First-principles data

When the O4RuY (001) surface (space group P21/c) (3.6 Å thick) is calculated with r2SCAN, the average DOS within approximately ±0.2 eV of the Fermi level is 0.723 states/eV per atom.